Calculated properties

CaMgSF2 (P4mm) was studied in PBEsol (remark: without LO-TO splitting), where its maximum zone-center phonon frequency (no LO-TO splitting) equals 470 cm-1.
WPtCu (P4/nmm) (+2% biaxial strain in the (110) plane) was studied in HISS+SOC, where its average volume per atom equals 14.4 Å3/atom.
GaInPd₂ (P4/mmm) was studied in WC, where its average volume per atom equals 15.9 Å3/atom.
Au₂Pd₃Y (Cmmm) was studied in r2SCAN, where its DOS within ~0.4 eV of E_F equals 0.473 states/eV per atom and its largest normal-mode wavenumber at the simulation cell's Brillouin-zone center equals 266.0 cm-1.